Simulation summary

When the BaZr₂Ti₄O₁₃(201) surface (C2/m) is calculated with DFT-r2SCAN (remark: perhaps lowered by a distortion), the specific surface energy is 0.43 J m-2.

When the BaAuF(111) surface (P4/nmm) is calculated with DFT-r2SCAN, the specific surface energy is 0.46 J m-2.

We ran DFT-r2SCAN on the PaS(100) surface (Fm-3m) and found that its specific surface energy is 1.01 J m-2.

We ran DFT-r2SCAN on the (11-1) surface of Sr2LaAlO5 (P21/c) and found that its specific surface energy is 1.08 J m-2.

When the LiNiPO₄(001) surface (Imma) (differently terminated) is calculated with r2SCAN+U (remark: may be polar), the specific surface energy is 1.81 J m-2.

We ran r2SCAN+rVV10 on the (01-18) surface of SbAsTe3 (R3m) and found that its specific surface energy is 0.32 J m-2.

We ran DFT-r2SCAN on the PdPt₄S₅(105) surface (P4₂/mmc) and found that its specific surface energy is 0.88 J m-2.

We ran DFT-r2SCAN on the D022 TaAl₃(110) surface (I4/mmm) and found that its specific surface energy is 2.02 J m-2.

When the Li₂In₄AlAs₃Se₄(010) surface (C2) is calculated with r2SCAN+rVV10 (remark: may be polar), the specific surface energy is 1.05 J m-2.

We ran DFT-r2SCAN on the HfTa₈Pt₈AuAl₉(2-1-12) surface (P31m) (remark: may be polar) and found that its specific surface energy is 2.32 J m-2.

We ran DFT-r2SCAN on the LaFe₆Ni₂TlSb₂₄(10-11) surface (R-3) (NSP calculation) (remark: may be polar) and found that its specific surface energy is 0.82 J m-2.

When the (11-20) surface of In2TeO6 (P321) is calculated with DFT-r2SCAN, the specific surface energy is 1.34 J m-2.